Crystal & Symmetry & Case & Functional & Remark & Surface energy σ [J/m2] \\
\hline
Nb$_4$ZnSi & P4/mcc, #124 & (001) surface & DFT (r2SCAN) & - & 2.5 \\
Zn$_2$Sn$_2$Sb$_3$P & C2, #5 & (110) surface & r2SCAN+rVV10 & may be polar & 0.7 \\
Ba$_2$BiInS$_5$ & Cmc2$_1$, #36 & (010) surface & r2SCAN+rVV10 & - & 0.6 \\
Mn6Ni16Si7 & Fm-3m & (100) surface & DFT (r2SCAN) & - & 2.3 \\
La$_2$Ni$_2$Te & P$\bar{6}$m2, #187 & (10$\bar{1}$3) surface, no spin & r2SCAN+rVV10 & - & 1.0 \\
Sr$_2$NiTeO$_6$ & I4/m, #87 & (112) surface & r2SCAN+U & perhaps lowered by a distortion & 1.3 \\
TaAl5 & P6322 & (11-21) surface & r2SCAN+rVV10 & - & 1.7 \\
BiZr$_2$O$_2$ & I4/mmm, #139 & (102) surface & r2SCAN+rVV10 & - & 1.3 \\